free-standing α-Ga2O3 in the corundum structure (R-3c, (01-12) slab, thickness = 4 cation layers), indexed on a 5.0 × 5.0 × 13.4 Å cell, bare | r²SCAN+rVV10 (remark: not checked against measurements) | surface stress along the 4.99 Å cell edge (tensile positive): -0.56 N/m | surface stress ⊥ 4.99 Å cell edge (+ tensile, − compressive): 1.25 N/m | absolute off-diagonal component of the surface stress tensor, with one axis along the 4.99 Å cell edge: 0.00 N/m